Simulation summary

formula & space group & method & remark & result \\
\hline
La5Re2O12 & C2/m & r2SCAN & - & volume 15.2 Å³ per atom \\
FeNiB & Ima2 & r2SCAN & metallic, and in good metals electrons carry most of the heat & bulk over shear modulus 2.35; longitudinal sound speed 7.11 km/s; transverse sound speed 3.70 km/s; mean sound speed 4.14 km/s; Debye temperature 595 K; minimum lattice thermal conductivity 1.9 W/(m K) \\
Al2Ca3Si2 & Immm & r2SCAN & metallic, and in good metals electrons carry most of the heat & electronic thermal conductivity by Wiedemann Franz at 300 K 18 W/(m K); bulk over shear modulus 1.37; longitudinal sound speed 6.84 km/s; transverse sound speed 4.16 km/s; mean sound speed 4.60 km/s; Debye temperature 471 K; minimum lattice thermal conductivity 1.0 W/(m K) \\
MnCr3P4O16 & Pm & r²SCAN+U & - & elastic constant (C44) 68.7 GPa; elastic constant (C55) 63.5 GPa; elastic constant (C66) 48.5 GPa; elastic constant (C15) 0.8 GPa; elastic constant (C25) 0.6 GPa; elastic constant (C35) 2.2 GPa \\
TiAlGe & P4/nmm & r2SCAN & - & interband ε2 (0.5 eV) 13; interband ε2 (0.75 eV) 11; interband ε2 (1 eV) 15; interband ε2 (1.25 eV) 22; interband ε2 (1.5 eV) 20; interband ε2 (2 eV) 21 \\
C11H14BrNO2 & P-1 & r2SCAN & - & r2SCAN gap without the coupling 3.79 eV \\
Co9FeNb2 & P4/mmm & r2SCAN & - & resistivity times mean free path along worst axis 31.4 ×10⁻¹⁶ Ω m²; spin polarisation of current -27 % \\
MgPtSi & Pnma & r2SCAN & - & resistivity times mean free path along worst axis 34.7 ×10⁻¹⁶ Ω m² \\
Sn2ZnBeAs4 & I-42m & HSE06 & - & calculated least direct gap 0.93 eV; calculated band gap with spin-orbit coupling 0.68 eV; calculated least direct gap with spin-orbit coupling 0.81 eV \\
GaAlF4 & C2/m & r²SCAN+rVV10 & - & mean electron effective mass 0.75 electron masses \\
In4Co2Zr4Mg & P2/m & r2SCAN & - & elastic constant (C11) 148 GPa; elastic constant (C12) 55.0 GPa; elastic constant (C13) 52.7 GPa; elastic constant (C22) 142 GPa; elastic constant (C23) 70.5 GPa; elastic constant (C33) 175 GPa \\
Mo2TiS4 & C2/m & r2SCAN & - & nearest neighbours (Mo–S) 2.36 Å; nearest neighbours (Ti–S) 2.49 Å \\
Bi4Pd3CaSr2 & P-4m2 & r²SCAN+rVV10 & - & formation energy -0.69 eV per atom \\
SnRh2Ge & Pmmn & r2SCAN & - & field gradient Vzz (Rh) -6.82 ×10²¹ V/m²; field gradient's asymmetry (Rh) 0.70; field gradient Vzz (Sn) -9.94 ×10²¹ V/m²; field gradient's asymmetry (Sn) 0.97; field gradient Vzz (Ge) 5.60 ×10²¹ V/m²; field gradient's asymmetry (Ge) 0.56 \\
CoNpGe & P-1 & r2SCAN & - & site moments (Np) 3.59 μB; site moments (Co) -1.44 μB; site moments (Ge) -0.07 μB \\
AuAlSe2 & P42/m & r²SCAN+rVV10 shifted to the HSE06 gap & - & refractive index at long wavelengths 2.36; electronic permittivity 5.55; refractive index at 589 nm 2.47; birefringence at long wavelengths 0.020; birefringence at 589 nm 0.013; Abbe number 16 \\
CuC6O6S2F4·6H2O & P-1 & r²SCAN+rVV10 & - & site moments (Cu) 0.76 μB \\
Ba4AsPO & Cmcm & r²SCAN+rVV10 & - & electron mass (along a) 0.23 m_e; electron mass (along c) 0.23 m_e; electron mass (along b) 0.84 m_e \\
MgBiO2F & P4mm & r2SCAN & - & elastic constant (C11) 170 GPa; elastic constant (C12) 87.9 GPa; elastic constant (C13) 39.3 GPa; elastic constant (C33) 50.4 GPa; elastic constant (C44) 22.3 GPa; elastic constant (C66) 97.6 GPa \\
GaZrPt2 & Fm-3m & r2SCAN & - & nearest neighbours (Pt–Ga) 2.80 Å; nearest neighbours (Pt–Zr) 2.80 Å \\
HfTi2Ni4As4 & Pm & r2SCAN & - & elastic constant (C11) 228 GPa; elastic constant (C12) 104 GPa; elastic constant (C13) 96.6 GPa; elastic constant (C22) 236 GPa; elastic constant (C23) 112 GPa; elastic constant (C33) 280 GPa \\
FeMg2BiO6 & R3 & r²SCAN+U & - & electron mass (in the ab plane) 0.53 m_e; electron mass (along c) 0.56 m_e \\
ZnLa2Ge3 & Pmm2 & r2SCAN & - & nearest neighbours (Zn–Ge) 2.44 Å; nearest neighbours (Ge–Ge) 2.48 Å; nearest neighbours (La–Ge) 3.25 Å \\
Na2Ga2TeSe3 & C2 & r²SCAN+rVV10 & - & mean electron effective mass 0.24 electron masses \\